HSE06 gives a Si dangling bond (backed by three Si) near the interface of SiO2 on Si0.75Ge0.25(001) strained to Si (0.8 Å into the Si0.75Ge0.25 from interface 2, total charge +1, reaction: Si-H → bare Si + H in a nearby bond) (remark: one path at one site in one model; this method missed its lab check) an energy of the transition state relative to the neutral passivated site alone and a hole at the valence edge of Si0.75Ge0.25 of 2.50 eV.